{"formula": "GaN (gallium nitride)", "case": "interstitial Co atom, charge +2, spin 3/2, about C3v symmetry, nucleus: Ga with 4 N at 1.94 to 1.98 Å, 3.82 Å from the atom with the most spin, mean of 3 alike", "xc": "HSE06", "remark": "the isotropic part lacks core polarization", "isotropic hyperfine parameter a(⁶⁹Ga) [MHz]": -0.87, "⁶⁹Ga anisotropic hyperfine parameter b (A∥ = a + 2b) [MHz]": 0.42}
{"formula": "InGaZnO4", "sg": "P2/m", "case": "Mg on Zn's site next to a vacancy of Zn, Ga and Zn ordered in rows, charge -1, spin 1/2, about C1 symmetry, nucleus: Ga with 5 O at 1.87 to 2.15 Å, 1.89 Å from the atom with the most spin", "xc": "HSE06", "remark": "this charge is never the stable one; the isotropic part lacks core polarization", "isotropic hyperfine parameter a(⁶⁹Ga) [MHz]": -96.1, "⁶⁹Ga anisotropic hyperfine parameter b (A∥ = a + 2b) [MHz]": -1.05}
{"formula": "β-Ga₂O₃", "sg": "C2/m, no. 12", "case": "interstitial C atom, charge +3, spin 1/2, about Cs symmetry, nucleus: Ga with 6 O at 1.87 to 2.16 Å, 2.56 Å from the atom with the most spin", "xc": "DD-PBE0 on HSE06 geometries", "remark": "this charge is never the stable one; the isotropic part lacks core polarization", "isotropic hyperfine parameter a(⁶⁹Ga) [MHz]": 118, "⁶⁹Ga anisotropic hyperfine parameter b (A∥ = a + 2b) [MHz]": 2.65}
{"formula": "GaP (gallium phosphide)", "case": "missing Ga atom, charge 0, spin 3/2, about Td symmetry, nucleus: Ga with 4 P at 2.36 to 2.38 Å, 2.36 Å from the atom with the most spin, mean of 12 alike", "xc": "DD-PBE0 on HSE06 geometries", "remark": "the isotropic part lacks core polarization", "isotropic hyperfine parameter a(⁶⁹Ga) [MHz]": -8.38, "⁶⁹Ga anisotropic hyperfine parameter b (A∥ = a + 2b) [MHz]": 1.67}